DFT results

According to scalar-relativistic r2SCAN, a pair of neutral Co and Kr atoms in vacuum (most stable electronic state found, plus sign indicates excess positive charge on the Kr side) has a dipole at 1.2 Å internuclear separation of -1.06 D, a dipole at 1.3 Å internuclear separation of -1.39 D, a dipole at 1.4 Å internuclear separation of -1.20 D, a dipole at 1.5 Å internuclear separation of -0.87 D, a dipole at 1.6 Å internuclear separation of -0.44 D and a dipole at 1.8 Å internuclear separation of 0.96 D.
According to scalar-relativistic r2SCAN, an isolated pair of neutral Si and W atoms (lowest electronic state found, positive if the W end is positive) has a dipole at 0.25 Å internuclear separation of 3.05 D, a dipole at 0.3 Å internuclear separation of 2.49 D, a dipole at 0.35 Å internuclear separation of 1.64 D, a dipole at 0.4 Å internuclear separation of -0.32 D, a dipole at 0.45 Å internuclear separation of -0.88 D and a dipole at 0.5 Å internuclear separation of 2.60 D.
According to PBE0-D3(BJ), gaseous Zr(MeCp)(OiPr)3 has an electric dipole moment of 0.95 D, a HOMO level of -6.59 eV, a theoretical HOMO–LUMO gap of 6.34 eV, a zero-point vibrational energy of 1063.8 kJ mol⁻¹, a standard molar entropy S°_m(298 K) of 714 J/(mol K) and a harmonic frequency of the mode with the highest IR intensity of 1199 cm⁻¹.
According to scalar-relativistic r2SCAN, a pair of neutral Ni and W atoms in vacuum (most stable electronic state found, plus sign indicates excess positive charge on the W side) has a dipole at 0.8 Å internuclear separation of 2.45 D, a dipole at 0.9 Å internuclear separation of 2.48 D, a dipole at 1 Å internuclear separation of 2.34 D, a dipole at 1.1 Å internuclear separation of 2.11 D, a dipole at 1.2 Å internuclear separation of 1.98 D and a dipole at 1.3 Å internuclear separation of 1.90 D.